{"formula": "(10-10)-oriented Ag5 Eu1 surface", "sg": "P6/mmm, hexagonal", "case": "outermost layer Ag, subsurface 2 Ag", "xc": "r²SCAN", "work function [eV]": 4.13}